Calculated properties

At the binary-encounter-Bethe (BEB) theory on G0W0 levels//ωB97X-D3(BJ) level, gaseous SnMe3(CH2tBu) (name: trimethyl(neopentyl)tin) (remark: not checked against measurements) shows an electron energy at the peak of the ionization cross section of 68 eV.
According to binary-encounter-Bethe (BEB) theory on G0W0 levels//ωB97X-D3(BJ), gaseous SbF2Br (name: bromodifluoroantimony) (remark: not checked against measurements) has an electron energy at the peak of the ionization cross section of 78 eV.